Computed values

Y6ZnTe2 in P-62m, No. 189, substitutional selenium impurity at the tellurium site, 1 in 6 | hybrid DFT (HSE06) | mean density of states in a window of roughly ±0.4 eV centred on EF 0.937 states/eV per atom
Pt7Al in Fm-3m, No. 225, substitutional gallium impurity at the aluminum site, 1 in 4 | r²SCAN+SOC | ΔE_sub 0.96 eV